Crystal  Symmetry  Case  Functional  Remark  Result
Y2Cu3Zn4Al  No. 115  Al_i× defect, simulation box of 40 atoms  DFT-PBEsol  doubtful: it relaxed to a cell whose proportions differ from the given one's by over 8%  D(E) averaged from about 0.4 eV below to about 0.4 eV above EF 0.482 states/eV per atom
Zr4TaNbSi4  No. 83  -  SevenNet-l3i5 (machine-learned potential)  -  atomic volume 17.8 A^3/atom
NaLiMg4In2Se8  Pm  -  DFT (r2SCAN)  -  mass density 3.772 g/cm^3; nearest-neighbor distance averaged over all atoms 2.561 Å; lattice parameter a 7.383 Å; b-axis lattice constant 8.483 Å; cell parameter along the c axis 7.397 Å; angle β between the conventional lattice vectors a and c 110.0 °
V5CoPt4  P4/mmm  -  r2SCAN+rVV10  -  atomic volume 13.4 A^3/atom
Pt4Cu5Al  No. 2  -  HSEsol  -  calculated VBM–CBM gap 0.00 eV
HgZn3Se4  Pmn21  -  PET-OMat-S (machine-learned potential)  -  shear modulus (VRH average) 22.49 GPa; aggregate Young's modulus Y (VRH) 58.87 GPa; Poisson's ratio (Voigt–Reuss–Hill average) 0.309
Ta4Mo  -  (001)-cut slab, ~8 Å slab cut parallel to {100} of the cubic parent structure, with Zr occupying the outermost Ta sites  hybrid DFT (HSE06)  -  D(E) averaged from about 0.2 eV below to about 0.2 eV above EF 0.775 states/eV per atom; degree of spin polarisation around EF 17.02 %; largest local spin magnetic moment μ_spin 0.166 Bohr magnetons
Mg4Pt4ZnIn3  No. 215  -  SevenNet-l3i5 (machine-learned potential)  -  atomic volume 21.0 A^3/atom
LaSc2Rh9  No. 12  Ni_Rh defect (12-fold site), 1 of 27 replaced  DFT-PBEsol  -  ΔE_sub -0.10 eV
SrLa5In6(001)  No. 71  8.3 Å thick  DFT (r2SCAN)  -  nearest-neighbor distance averaged over all atoms 3.387 Å; slab thickness d between the centres of the outermost atoms 5.968 Å; minimum distance between any two atoms 3.363 Å
Ge11Si  C2  Ga substituting for Ge (site 1 of 6), 1 in 44  hybrid DFT (HSE06)  doubtful  ΔE_sub 0.32 eV
MgMnAu2(110)  No. 123  9.1 Å thick  DFT (r2SCAN)  -  work function Φ 4.26 eV
Ba2AuP  R3m  (11-20) surface, 9.1 Å film  HISS+SOC  -  VBM depth below vacuum 2.92 eV
TaPt12Al3  No. 123  -  r2SCAN+SOC  -  D(E) averaged from about 0.4 eV below to about 0.4 eV above EF 0.427 states/eV per atom
Sr2IrInO6  No. 12  v_Sr× defect, simulation box of 30 atoms  DFT (r2SCAN)  -  largest local spin magnetic moment μ_spin 1.228 Bohr magnetons
D019 Ni3In  -  Au_Ni defect, 1 of 18 replaced  vdW-DF-C09  doubtful: it includes the strain energy of another functional's geometry  ΔE_sub 0.19 eV
Y6RhZn  No. 12  Al_Zn defect, 1 of 4 replaced  vdW-DF-C09  -  D(E) averaged from about 0.4 eV below to about 0.4 eV above EF 1.280 states/eV per atom
Mn2AuS4  No. 227  Au_S× defect, simulation box of 28 atoms  DFT-PBEsol  -  D(E) averaged from about 0.4 eV below to about 0.4 eV above EF 0.553 states/eV per atom; degree of spin polarisation around EF -60.95 %; total magnetic moment per cell 19.04 Bohr magnetons; largest local spin magnetic moment μ_spin 2.337 Bohr magnetons
MgAg2Cu(100)  No. 139  10.0 Å thick  HSE03  -  D(E) averaged from about 0.2 eV below to about 0.2 eV above EF 0.310 states/eV per atom
Zn5SSe2Te2(100)  No. 119  8.2 Å thick  hybrid DFT (HSE06)  -  calculated direct gap Eg,dir 2.411 eV
CsLi3Ta3NbS12  R-3  -  DFT (r2SCAN)  doubtful: the cell and its end members may not have kept one structure  enthalpy of mixing ΔH_mix from the Im-3 end members CsLi3Ta4S12 and CsLi3Nb4S12 -0.278 meV atom⁻¹
β-MoB2  R-3m  Re substituting for Mo, 1 in 8  DFT (r2SCAN)  -  ΔE_sub 0.67 eV
InAl3P2SbAs  No. 8  -  HSE03  -  calculated VBM–CBM gap 1.42 eV
Ti2NbTa2C5  No. 166  Hf_Ti defect, 1 of 8 replaced  DFT-PBEsol  -  D(E) averaged from about 0.4 eV below to about 0.4 eV above EF 0.294 states/eV per atom
CoTeMoO6  -  v_Co× defect in a sheet, simulation box of 36 atoms  DFT (r2SCAN)  not the ground state; doubtful  VBM depth below vacuum 7.41 eV
SrMg4AgZn2  No. 166  Zn_i× defect, 32-atom cell, μi = μi(pure element)  SOGGA  doubtful: it includes the strain energy of another functional's geometry  formation energy E_f -0.48 eV
In8P7As  Amm2  neutral In vacancy (site 2 of 6), 32-atom cell, from the pure elements  SevenNet-l3i5+D3(BJ) (machine-learned potential)  -  formation energy E_f 2.96 eV
calcium thiosilicate(010)  No. 70  11.9 Å thick  PET-OMat-S (machine-learned potential)  -  E_surf 0.59 J m⁻²
Ga3SiCPN2  Pm  -  MS-B86bl  -  hole effective mass (harmonic mean over directions) 0.396 m_e; enthalpy of mixing ΔH_mix from the Pm end members Ga3SiCN3 and Ga3SiCP3 144.4 meV atom⁻¹
TaSiC2(010)  No. 8  8.1 Å thick  r2SCAN+SOC  -  calculated VBM–CBM gap 0.00 eV
InGaSSe  -  Mg_Ga defect in a sheet, 1 of 9 replaced  DFT (r2SCAN)  -  E_vac − E_CBM 5.23 eV
SnAu(110)  No. 221  12.3 Å thick  PBEsol+D3(BJ)  -  work function Φ 4.32 eV